Calculations on Ge2STe (Cm) with PBE0 yield a calculated minimum direct band gap of 1.650 eV.

With PBE0, we obtain for Ti4PdPt3Si4 (P-43m) a calculated minimum direct band gap of 2.288 eV.

Calculations on MgZnSe2 (R3m) with HSE06@PBE yield a calculated minimum direct band gap of 2.646 eV.

With r2SCAN meta-GGA, we obtain for CuAu-ordered GaInSb2 (under 1.5 GPa) a calculated minimum direct band gap of 0.165 eV. Experimentally, Ga0.5In0.5Sb (alloy, F-43m) at ambient pressure has a band gap of 0.34 eV.

Calculations on zinc silicon nitride (R3m) (biaxial ε∥ = -1.5%, (10-10) plane) with vdW-DF-cx yield a calculated minimum direct band gap of 0.712 eV.

With HSEsol, we obtain for CdZn5O6 (P3m1) (keeping the MgZn5O6 lattice) a calculated minimum direct band gap of 1.611 eV.

Calculations on CdSnO2 (I4mm) (keeping the MgSnO2 lattice) with HSE06 hybrid DFT yield a calculated minimum direct band gap of 1.839 eV.

Calculations on CuAg7O4 (R-3m) (+2% biaxial strain in the (10-10) plane) with BLYP+D3(BJ) (remark: doubtful: the gap is so narrow that the bands may be crossed or inverted) yield a calculated minimum direct band gap of 0.140 eV.